Simulation summary

Formula, Space group, System, Theory, Remark, Result
the gas-phase dissociative ionization e⁻ + Mg(OH) → Mg + OH⁺ + 2 e⁻, -, -, ωB97M-V//ωB97X-D3(BJ), not checked against measurements, thermochemical threshold energy at 0 K 15.82 eV
"SiCl/C54-TiSi₂(131) adlayer (Si/Ti-terminated substrate, axes a < b < c)", -, periodic surface cell of 1.11 square nanometres, rev-vdW-DF2, -, work function (9.0 per nm²) 5.49 eV; mean Bader charge per adsorbate (9.0 per nm²) -0.17 e; work function (10.0 per nm²) 5.49 eV; mean Bader charge per adsorbate (10.0 per nm²) -0.15 e
O(2×2)/Ru(0001) surface with hcp-site O at 1/4 ML coverage, -, "surface Ru atom (bonded to 2 O and 9 Ru, and to Ti of the adsorbate; 1.3 Å below the adsorbate-free surface's top heavy atom) beside the adsorbed product of the step TiCl4 → TiCl3* + Cl*, adsorbate coverage of 0.99 per nm²", RPBE ΔSCF on r2SCAN+rVV10 geometries, "its lab check passed, but had no case like this; the product may have lower forms", "core-level Ru 3d5/2 binding energy (from the Fermi level, calibrated to one measured line) 279.99 eV; core-level Ru 3d5/2 binding-energy shift (relative to the substrate's own line) -0.01 eV"
amorphous In-Zn oxide (In:Zn = 1:3), -, "O atom (bonded to 1 In and 3 Zn; 3.03 Å from the defect) at an O vacancy (charge 0; the missing O was bonded to 2 In and 2 Zn; nearest metals Zn at 1.6 Å, Zn at 1.8 Å, In at 1.9 Å, In at 2.8 Å and Zn at 2.9 Å)", LAK on r2SCAN geometries, such values missed their lab check; a learned potential made the glass, quadrupole coupling C_Q of ¹⁷O -2.58 MHz
surface reaction CH₂CH(ads) + O(ads) → CH₂C(ads) + OH(ads) on Ni(111), -, -, optB88-vdW//rev-vdW-DF2, not checked against measurements, reaction energy (each species adsorbed separately) -0.14 eV
InCl(NC₄H₈) + Cl⁻ channel of DEA to gaseous InCl₂(NC₄H₈), -, ligand: pyrrolidino, B2GP-PLYP-D3(BJ)//ωB97X-D3(BJ), not checked against measurements, thermochemical threshold energy at 0 K 0.05 eV
gas-phase reaction LiEt → LiH + C2H4, -, -, PBE0-D3(BJ), not checked against measurements; the saddle lies below the separated products, activation enthalpy at 298 K (one step) 67.0 kJ/mol; activation entropy at 298 K and 1 bar (one step) -13 J/(mol K)
GaAs, F-43m, "coherent twin boundary on (111), a rotation twin, under 2% tensile biaxial strain in the plane, repeated every 36 Å", HSE06 on r2SCAN geometries, not checked against measurements; a shift away from the gap comes only from the repetition, calculated band gap narrowing -0.012 eV; valence band edge relative to the perfect crystal's -0.003 eV; conduction band edge relative to the perfect crystal's 0.008 eV
clean W(110), -, "MoCl5 adsorbed on a full inhibitor layer of hexafluoroacetylacetone (enol) (bound by Hhfac → C5HO2F6* + ½ H2; 2.0 per nm²), less one molecule per cell,, cell footprint 1.48 nm², gas pressure set to 10 Pa", transition-state theory on rev-vdW-DF2//r2SCAN+rVV10, not checked against measurements; with estimated vibrations, "log10 of the equilibrium fractional coverage by the intact molecule, ignoring reactions (400 °C) 0.0"
gaseous CoCp(CO)(NH3), -, -, ωB97M-V//PBE0-D3(BJ), a ground state's spin is unsure, energy of the singlet relative to the triplet 9.4 kJ/mol
"perovskite SrTiO₃:La,Al (1 La_Sr + 1 Al_Ti per 4 f.u.)", -, "+1% biaxially strained (001) film, most favorable arrangement found, P1 structure, a ≤ b in the pseudocubic setting, single-domain fixed-strain response at 0 K", LDA, "the same calculation in r2SCAN+rVV10 missed its lab check; for one orientation of the dopants; the cell is polar, so this may be a frozen ferroelectric's response; omits the quantum motion that keeps real SrTiO3 non-polar", mean static permittivity 128; static permittivity normal to the film 53.1; static permittivity along a 160; static permittivity along b 172; static permittivity along c 53.1
baddeleyite-type hafnium oxide, -, "Cu substituting for Hf (Cu_Hf), net magnetization 2 μB (q = +1), 1 μB (q = 0)", HSE06, the same atoms are lower as another defect; the spin is unsure; from an extrapolated curve; such values missed their lab check, "relaxation energy (charge +1, from the geometry of charge 0) 0.86 eV; Huang Rhys factor (charge +1, from the geometry of charge 0) 28"
amorphous 1:2:1 indium-gallium-zinc oxide, -, "Ga atom (bonded to 5 O; 2.71 Å from the defect) at an O vacancy holding one H (charge +1; as H on metal; the missing O was bonded to 1 Ga and 3 Zn; nearest metals Zn at 1.7 Å, Zn at 1.9 Å, Zn at 2.1 Å, Ga at 2.7 Å and In at 3.5 Å)", HSE06 on r2SCAN geometries, "such values missed their lab check; a learned potential made the glass; the sign means little, as η is near 1", quadrupole coupling C_Q of ⁷¹Ga -25.4 MHz
"slab model of the monoclinic ZrO₂ (010) surface (P21/c, free-standing, 6 cation layers)", -, "under -3% biaxial strain, clean surfaces", one-shot HSE06 on r2SCAN+rVV10 orbitals and geometries, not checked against measurements, "surface energy (mean of both faces, relative to the equally strained crystal) 1.26 J/m²; energy relative to the bulk monoclinic (P21/c) phase without strain 391.1 meV per cation; energy of the equally strained crystal that it was cut from relative to the bulk monoclinic (P21/c) phase without strain 59.3 meV per cation"
CuAl₂ (copper dialuminide), "I4/mcm, tetragonal", "interstitial N (Nᵢ), energetically preferred site, N with 4 neighboring Al", r²SCAN, -, vibrational energy ħω of N in the fixed host (lowest of three modes) 68 meV; vibrational energy ħω of N in the fixed host (middle of three modes) 68 meV; vibrational energy ħω of N in the fixed host (highest of three modes) 74 meV
amorphous Ta2O5 with 4.7 OH per nm², -, "reaction O-H* + RuCpEt(CO)2 → O-RuEt(CO)2* + CpH (RuCpEt(CO)2 = dicarbonyl(cyclopentadienyl)(ethyl)ruthenium), 1.27 nm² cell, gas at 10 Pa", transition-state theory on r2SCAN+rVV10, this method missed its lab check on sticking probabilities; one patch of a glass that a learned potential made; the slab has a lower form; with estimated vibrations, log10 of the prefactor of the reaction from the adsorbed state in s⁻¹ (250 °C) 13.0; log10 of the rate constant of the reaction from the adsorbed state in s⁻¹ (250 °C) 0.6
bond scission of adsorbed HN(CH₃)₂ that gives N(CH₃)₂* and H* on molybdenum (111), -, -, rev-vdW-DF2, not checked against measurements, reaction energy (each species adsorbed separately) -0.61 eV
otherwise hydrogen-terminated Si(001) 2x1 surface, -, "reaction Si3H8(g) → SiH(SiH3)2* + H* (dissociative adsorption; SiH(SiH3)2 goes to the Ge atom and H to the Si atom) at the two atoms of one dimer (bare Si and bare Ge), 2.36 nm² simulation cell", transition-state theory on RPBE//r2SCAN+rVV10, r2SCAN+rVV10 missed its lab check on barriers, "log10 of the rate of crossing the barrier in s⁻¹ (from the gas at 1 Torr, per free site, 400 °C) -2.9; log10 of the rate of crossing the barrier in s⁻¹ (from the gas at 1 Torr, per free site, 600 °C) -2.0; log10 of the rate of crossing the barrier in s⁻¹ (from the gas at 1 Torr, per free site, 800 °C) -1.4; log10 of the rate of crossing the barrier in s⁻¹ (from the gas at 1 Torr, per free site, 1000 °C) -1.0"
two-atom system of uncharged Si and K in free space, -, lowest-energy electronic solution found, scalar-relativistic r2SCAN, -, highest occupied orbital energy (1 Å apart) -2.61 eV; highest occupied orbital energy (1.1 Å apart) -2.68 eV; highest occupied orbital energy (1.2 Å apart) -2.78 eV; highest occupied orbital energy (1.3 Å apart) -2.87 eV; highest occupied orbital energy (1.4 Å apart) -2.93 eV; highest occupied orbital energy (1.5 Å apart) -2.95 eV
RuSi (ruthenium monosilicide), "Pm-3m, cubic", "free-standing (110) slab, 0.62 nm thick,, 3-layer slab", r²SCAN, -, relaxed interlayer spacing (layers 1 and 2 from the top) 2.022 Å; relaxed interlayer spacing (layers 2 and 3 from the top) 2.022 Å
gas-phase reaction BH2(SiH3) → BH2 + SiH3, -, -, PBE0-D3(BJ), -, B-Si distance to the leaving ligand in the reactant 2.008 Å; total Wiberg-Mayer bond order to the leaving ligand 1.03; relaxed force constant of the bond that breaks 208 N/m; Bader charge on the leaving ligand in the reactant 0.56 e; electronic dissociation energy to unrelaxed fragments 371 kJ/mol
the gas-phase dissociative ionization e⁻ + Zn(NHMe) → Zn⁺ + NHMe + 2 e⁻, -, -, CCSD(T)//ωB97X-D3(BJ), not checked against measurements, thermochemical threshold energy at 0 K 10.11 eV
Si–N bond scission by aqueous HF/H₃PO₄ in the SiN_x model cluster Si(NH₂)₂F-NHSiH₃, -, "reactants plus 3 explicit H2O, preformed etchant complex conc. 1 M, associative mechanism", ωB97M-V/C-PCM//B3LYP-D4, "this method missed its lab check; in ωB97M-V/SMD it lies below a neighboring minimum, so is no barrier from that side", "Gibbs energy of the second transition state relative to the separated reactants (H transfer, 25 °C) -49.2 kJ/mol"
β-Si₃N₄(0001) with mixed NH₂ (6.0 per nm²) and NH (6.0 per nm²) termination, -, "reaction N-Hf(NEtMe)3* + NH3 → N-Hf(NH2)(NEtMe)2* + HNEtMe (co-reactant's ligand exchange; following N-H* + Hf(NEtMe)4 → N-Hf(NEtMe)3* + HNEtMe; the grafted Hf is bonded to one NH and one NH2 of the surface), 1.50 nm² simulation cell", transition-state theory on HSE06-D3(BJ)//r2SCAN+rVV10, r2SCAN+rVV10 missed its lab check on barriers, "log10 of the rate of crossing the barrier in s⁻¹ (from the gas at 1 Torr, per free site, 100 °C) -1.1; log10 of the rate of crossing the barrier in s⁻¹ (from the gas at 1 Torr, per free site, 200 °C) -0.3; log10 of the rate of crossing the barrier in s⁻¹ (from the gas at 1 Torr, per free site, 300 °C) 0.2; log10 of the rate of crossing the barrier in s⁻¹ (from the gas at 1 Torr, per free site, 400 °C) 0.5; log10 of the rate constant of crossing the barrier in s⁻¹ (from the adsorbed state, 100 °C) 1.2; log10 of the rate constant of crossing the barrier in s⁻¹ (from the adsorbed state, 200 °C) 3.7"
V-doped polar orthorhombic (Pca2_1) HfO₂ with V on 12.5% of the cation sites and compensating vacancies on 3.12% of the cation sites, -, "cell and ions relaxed to zero stress, single Hf₂₇V₄O₆₄ SQS cell, single-domain state, 1 along the long axis, 3 along P measured from the fluorite phase", r2SCAN+rVV10, not checked against measurements, elastic constant C44 74 GPa; elastic constant C55 57 GPa; elastic constant C66 93 GPa
Si₄O₅N₂/Si(001) interface with a nearby nitrogen vacancy, -, "within a-Si₄O₅N₂, 1.7 Å beyond interface 1, first shell of 3 Si", HSE06, one site in one model, "net spin moment (charge state +1) 0.00 μB; shortest distance across the vacancy, Si-Si (charge state +1) 2.53 Å"
aqueous cleavage of the Si-O bond of SiH(OSiH3)2-OSiH3 (a cluster model of hydrogen silsesquioxane) by acid hydrolysis with H3O⁺, -, "explicit solvation by 3 further H2O, 1 mol dm⁻³ etchant, by an associative mechanism", r2SCAN-D4/SMD//B3LYP-D4, "this method missed its lab check; probably too high, as the hydronium must stay beside the bond", "Gibbs energy of the reactant complex relative to the separated reactants (25 °C) 42.6 kJ/mol; Gibbs energy of the first transition state relative to the separated reactants (Si-O forms and H transfer, 25 °C) 85.5 kJ/mol; Gibbs energy of the first intermediate relative to the separated reactants (adduct, 25 °C) 80.7 kJ/mol; Gibbs energy of the second intermediate relative to the separated reactants (adduct, 25 °C) 82.4 kJ/mol; Gibbs energy of the second transition state relative to the separated reactants (Si-O breaks and H transfer, 25 °C) 86.0 kJ/mol; Gibbs energy of the product complex relative to the separated reactants (25 °C) 52.4 kJ/mol"
Sc_Mo in free-standing monolayer 2H-MoTe₂, -, -, HSE06, "a lower bound, as the guest's own compounds aren't counted; not checked against measurements", "formation energy when neutral (Mo-rich, with Sc from hcp Sc) -0.67 eV; formation energy when neutral (Te-rich, with Sc from hcp Sc) -1.67 eV"
cubic indium phosphide, "F-43m, cubic", "v_In-mediated Ge_In diffusion, path: the lowest for long-range travel, charge -2", r²SCAN, this method missed its lab check, migration volume (positive if pressure raises the barrier) 0.2 Å³; slope of the migration barrier with tensile biaxial strain in the (001) plane (minimum over orientations) -56 meV/%; slope of the migration barrier with tensile biaxial strain in the (001) plane (maximum over orientations) 110 meV/%; slope of the migration barrier with tensile strain under uniaxial stress along [110] (minimum over orientations) -34 meV/%; slope of the migration barrier with tensile strain under uniaxial stress along [110] (maximum over orientations) 64 meV/%
a single Mo adatom on Co(0001) with Mg in a quarter of its top layer, -, -, RPBE, the added element's arrangement is assumed, distance to the nearest Co atom (at the easiest hop's saddle) 2.15 Å; height above the clean surface's outermost atom (at the easiest hop's saddle) 1.03 Å; Bader charge (at the easiest hop's saddle) -0.32 e; magnitude of its Hirshfeld spin moment (at the easiest hop's saddle) 2.22 μB
amorphous 3:1:2 indium-gallium-zinc oxide, -, "Ga atom (bonded to 4 O at 1.84 to 1.88 Å) (the higher in coupling of 2 such), non-defective cell, melt-quench realization 4", r²SCAN, such values missed their lab check; a learned potential made the glass, quadrupole coupling C_Q of ⁷¹Ga 9.8 MHz; field-gradient asymmetry η 0.17
gaseous GeH(OH)2, -, name: hydridodihydroxogermanium, binary-encounter-Bethe (BEB) theory on Hartree-Fock orbitals with an ωB97M-V threshold, not checked against measurements, "electron-impact ionization rate coefficient (Maxwellian electrons, kT = 2 eV) 2e-16 m³/s; electron-impact ionization rate coefficient (Maxwellian electrons, kT = 3 eV) 1.4e-15 m³/s; electron-impact ionization rate coefficient (Maxwellian electrons, kT = 5 eV) 8.4e-15 m³/s; electron-impact ionization rate coefficient (Maxwellian electrons, kT = 10 eV) 4.4e-14 m³/s"